Calculated properties

Compound & Case & Method & Remark & Result \\
\hline
[Pd(OH)₅(H₂O)]⁻ anion in water & octahedral coordination, spin singlet & ωB97M-V/SMD//B3LYP-D4 with 12 explicit outer waters & - & avg. total IAO charge on outer H₂O -0.43 e \\
scission of surface-bound C₂H₅ into surface-bound CH₃ and CH₂ on Rh(111) & - & rev-vdW-DF2 & this method missed its lab check & barrier height from the adsorbed reactant to the transition state 0.98 eV \\
amorphous InGaZnO₄ & O atom (bonded to 1 In, 1 Ga and 2 Zn; 3.92 Å from the defect) at an O vacancy holding one H (charge +1; as H on metal; the missing O was bonded to 1 In, 2 Ga and 1 Zn; nearest metals Zn at 2.0 Å, Ga at 2.2 Å, In at 2.3 Å, Zn at 3.3 Å and Ga at 3.4 Å) & HSE06 on r2SCAN geometries & such values missed their lab check; a learned potential made the glass; includes a lasting rearrangement of the glass & ¹⁷O QCC (C_Q) 2.04 MHz \\
the gas-phase ion-pair formation e⁻ + Hhfac → CF3C(OH)CC(O)CF3⁺ (rearranged) + H⁻ + e⁻ & parent molecule: hexafluoroacetylacetone (enol) & PBE0-D3(BJ)//ωB97X-D3(BJ) & not checked against measurements & thermodynamic threshold (T = 0 K) 13.79 eV \\
reaction MoH2(Cp)* → MoH(Cp)* + H* on Si-terminated tetragonal MoSi2(112) & - & harmonic transition-state theory on r2SCAN+rVV10//rev-vdW-DF2 & the same calculation in rev-vdW-DF2 missed its lab check on barriers & log10 of the reverse rate constant in s⁻¹ at 300 °C, per site at unit coverages 3.2 \\
amorphous HfO₂ with 6.7 OH/nm² & reaction O-H* + MoOF4 → O-MoOF3* + HF, 1.19 nm² periodic slab model & r2SCAN+rVV10 & one patch of a glass that a learned potential made; the saddle covers only part of the step & H–F separation at the saddle point for the bond that forms 2.32 Å; Mo–O separation at the saddle point for the bond that forms 1.96 Å; d_TS(O–H) of the bond cleaved in the reaction 0.96 Å; d_TS(Mo–F) of the bond cleaved in the reaction 1.94 Å; TS imaginary frequency (lower bound) 269 cm^-1; zero-point correction to the activation energy measured from the separated reactants -0.06 eV \\
amorphous multicomponent oxide with In, Ga and Zn cations in a mole ratio of 4:2:3 & O atom (bonded to 2 In and 1 Ga; 2.60 Å from the defect) at interstitial H (charge +1; as a hydroxyl; nearest metals Zn at 2.4 Å, In at 2.4 Å, In at 2.7 Å, In at 2.8 Å and In at 3.0 Å) & HSE06 on r2SCAN geometries & such values missed their lab check; a learned potential made the glass & ¹⁷O QCC (C_Q) 4.17 MHz \\
reaction Ru(acac)3(g) + SiH4(g) → RuSi(s) + 3 CH3CHO(g) + 3 C2H4(g) + 3 CO(g) + 1/2 H2(g) & acac: acetylacetonate & optB88-vdW//rev-vdW-DF2 & this method missed its lab check, putting depositions too far uphill & ΔE_rxn (electronic) 4.74 eV; reaction free energy at 200 °C with each gas at 1 bar -1.60 eV; reaction free energy at 300 °C with each gas at 1 bar -2.82 eV; reaction free energy at 400 °C with each gas at 1 bar -4.03 eV \\
gas-phase ligand exchange via proton transfer Al(CH₃)₃ + (CH₃)₃CNH₂ → Al((CH₃)₃CNH)(CH₃)₂ + CH₄ & - & ωB97X-D3(BJ) & - & Al–C bond distance (reacting bond, first reactant) 1.96 Å; first-reactant Mayer bond order for the Al–C bond that undergoes reaction 1.05; Hirshfeld atomic charge on aluminum in reactant 1 0.59 e; second reactant's reacting H–N bond length 1.02 Å; MBO of the reacting H–N bond in reactant 2 0.99 \\
wurtzite GaN with Zn on 25% of the cation sites and Si on 25% of the cation sites & stress-free, one quasi-random Ga24Zn12Si12N48 cell, single domain & LDA & not checked against measurements & stiffness tensor element c11 358 GPa; stiffness tensor element c12 138 GPa; stiffness tensor element c13 108 GPa; stiffness tensor element c33 408 GPa; stiffness tensor element c44 94 GPa \\
beta-Si₃N₄ & iridium-for-silicon substitution, total spin moment of 1 μB in the -2 charge state and 0 μB in the -3 charge state, with a metastable structure in the -2 charge state & DD-r2SCAN & the spin is unsure; a lower electronic state was found; such values missed their lab check & vertical emission energy for radiative electron capture at charge state -2 0.99 eV; vertical photoionisation energy for electron release from charge state -3 3.56 eV; vertical PL energy, valence band hole captured by the defect at q = -3 3.39 eV; vertical photoionization energy for hole emission from charge state -2 5.97 eV \\
nitrogen substituting for oxygen in amorphous gallium zinc oxide with Ga:Zn = 1:1 & in place of an O atom that had two Ga neighbors at 1.83 and 1.88 Å and one Zn neighbor at 1.99 Å & HISS & a learned potential made the glass; not checked against measurements, and a related check on crystals missed; one site in one model & O-vacancy filling reaction energy vs. ½N₂ (q_empty = 0, q_filled = -1, E_F at CBM, favorable below zero) -1.62 eV; O-vacancy filling reaction energy vs. ½N₂ (q_empty = +2, q_filled = -1, E_F at CBM, favorable below zero) -3.58 eV \\
bare W(110) versus amorphous Si3N4 with 4.3 NH2 and 4.3 NH per nm² & initial uptake of Mo(CO)6 after the inhibitor iodoethane (100 Pa; a full layer wherever it stays), precursor at 10 Pa & transition-state theory on r2SCAN+rVV10 (no better than guessing on published processes) & this method missed its lab check on sticking probabilities; first steps on ideal surfaces, not a film's selectivity; one patch of a glass that a learned potential made; the limits are for a further step that takes 1 s or no time; the slab has a lower form; this approach missed its lab check on selectivity; uptake on W(110) is rough & lower limit of log10 of the uptake-rate ratio W(110)/Si₃N₄ at 350 °C -0.2; upper limit of the log10 uptake-rate ratio W(110)/Si₃N₄ at 350 °C 2.4 \\
the gas-phase reaction InH2(NEt2) → InH + HNEt2 & - & transition-state theory on PBE0-D3(BJ) & not checked against measurements & log10(k∞/s⁻¹) at 200 °C -7.0; log10(k∞/s⁻¹) at 300 °C -3.5; log10(k∞/s⁻¹) at 400 °C -1.0 \\
Be + Hf system (two neutral atoms in free space) & head-on impact, CM-frame energies, lowest electronic state obtained & scalar-relativistic r2SCAN & not checked against measurements; lacks spin-orbit coupling, which matters here & internuclear separation at closest approach for E = 1 eV 1.840 Å; internuclear separation at closest approach for E = 3 eV 1.604 Å; internuclear separation at closest approach for E = 10 eV 1.291 Å; internuclear separation at closest approach for E = 30 eV 1.041 Å; internuclear separation at closest approach for E = 100 eV 0.790 Å \\
clean Cu(111) & ordered monolayer of the sulfonic acid C12H26O3S (R-SO3H → RSO3* + ½ H2, R = dodecyl) & BEEF-vdW on rev-vdW-DF2 geometries & not checked against measurements; a small difference, which magnifies errors & grafting energy per additional molecule between grafting densities of 3.64 and 4.55 nm⁻² (negative = favourable) -2.1 eV; grafting energy per additional molecule between grafting densities of 4.55 and 5.21 nm⁻² (negative = favourable) 0.7 eV \\
Al(acac)I* dissociation to AlI* and acac* on Al/Ni-terminated NiAl(110) & acac: acetylacetonate & RPBE//rev-vdW-DF2 & this method puts whole depositions too far uphill & ΔE_rxn (species adsorbed separately) 0.94 eV \\
gaseous AlMe2(PH3) & name: dimethyl(phosphine)aluminium & ωB97M-V without VV10//ωB97X-D3(BJ) & not checked against measurements & average static electronic dipole polarizability 16.3 Å³ \\
the aqueous cleavage of the Si-Si bond of SiH3-SiH3 (a cluster model of silicon) by HF with HCl & 3 further explicit waters, etchant at 1 mol/L, its parts already together, direct path with no adduct & r2SCAN-D4/SMD//B3LYP-D4 & this method missed its lab check & largest free energy barrier at 25 °C measured from the reactants or any preceding minimum 114.3 kJ mol⁻¹; log10(k_Eyring/s⁻¹) per bond at 25 °C with 1 mol/L pre-associated etchant -7.2 \\
gaseous Ni(OH) & name: hydroxonickel & PBE0-D3(BJ)//ωB97X-D3(BJ) & not checked against measurements & ionisation energy (vertical) 8.41 eV; adiabatic ionization energy (AIE) 8.31 eV; electron affinity at the fixed neutral geometry 1.05 eV \\
clean m-ZrO₂(-111) & etch step HBr(g) → Br (on 1 Zr) + H (on 1 O) (HBr splitting its H-Br bond, starting over Zr and O), in-plane supercell area: 1.33 nm2 & ωB97M-V//r2SCAN+rVV10 & not checked against measurements & reaction energy referenced to the separated reactants -2.22 eV \\
gaseous HfCl3(OCH2CF3) & name: trichloro(2,2,2-trifluoroethoxo)hafnium & r2SCAN-D4//ωB97X-D3(BJ) & not checked against measurements & ionisation energy (vertical) 10.73 eV; adiabatic IE with rearrangement upon ionization 10.42 eV; electron affinity at the fixed neutral geometry 0.21 eV; EA_adiab 0.93 eV; vertical detachment energy (VDE) of the anion 2.49 eV \\
layered hexagonal polymorph of Al₀.₇₅Sc₀.₂₅N (kept unbuckled) containing 8.33% zinc in its cation sublattice and 8.33% oxygen in its anion sublattice & fully relaxed Al₃₂Sc₁₂Zn₄N₄₄O₄ supercell, one special quasi-random structure & r2SCAN+rVV10 & - & effective CN of Al 4.5; average bond length of Al 1.960 Å; effective CN of Zn 4.6; average bond length of Zn 2.072 Å; effective CN of Sc 4.8; average bond length of Sc 2.099 Å \\
NMe3 adsorbed on bare W(110) & molecular adsorption, coverage 0.88 nm⁻² & rev-vdW-DF2 & - & shortest bond from adsorbate N to surface W 2.42 Å \\